Compound & System & Functional & Remark & d$_{min}$(H–Ni), adsorbate H to surface Ni [Å] & d$_{min}$(H–Al), adsorbate H to surface Al [Å] \\
\hline
H adatom on Al/Ni-terminated NiAl(110) with 7.5 CH$_{3}$ per nm² preadsorbed & lateral cell area: 0.94 nm² & rev-vdW-DF2 & the layer rearranges into a lower form than its reference & 1.70 & 2.00 \\